First-principles data

GaSc5N6 (space group P-6m2, No. 187), neutral vacancy on the scandium sublattice (site 2 of 3), cell size N_atoms = 36
functional: DFT (r2SCAN)
average outward breathing displacement of the defect's nearest neighbours: 0.073 angstrom
maximum change in position of a host atom: 0.171 angstrom

SnGe2SiO8 (space group P-1)
functional: DFT-PBEsol
calculated band gap: 1.80 eV